According to r2SCAN meta-GGA, oxygen vacancy near the a-HfO₂/a-InGaZn₄O₇ interface (d = 5.5 Å from interface 1 into a-InGaZn₄O₇, first shell 1 In / 3 Zn) (remark: one site in one model; one charge is only metastable; the glass itself may hold the carrier; a nearby site is lower; a lower state of another sort isn't counted; not converged with the cell's size; a lower structure may be missing; the same calculation in HSE06 missed its lab check) has a trap energy ET − EV for the +2/+1 transition, with respect to the a-InGaZn₄O₇ valence band of 1.77 eV and a trap energy ET − EV for the +2/0 transition, with respect to the a-InGaZn₄O₇ valence band of 1.49 eV.

According to r2SCAN meta-GGA, oxygen vacancy near the a-Al₂O₃/a-InGaZn₄O₇ interface (6.7 Å deep in the a-InGaZn₄O₇ layer measured from interface 2, bonded to 1 Ga, 1 In and 1 Zn) (remark: one site in one model; a metastable level in HSE06; the glass itself may hold the carrier; the same calculation in HSE06 missed its lab check) has a trap energy ET − EV for the +1/0 transition, with respect to the a-InGaZn₄O₇ valence band of 0.64 eV.